Calculations on one Br atom captured by the N monovacancy in ZrN (Fm-3m) (Br adjacent to 6 Zr and 12 N) with r²SCAN yield a vibrational energy ħω of Br in the fixed host (lowest of three modes) of 31 meV, a vibrational energy ħω of Br in the fixed host (middle of three modes) of 31 meV and a vibrational energy ħω of Br in the fixed host (highest of three modes) of 31 meV.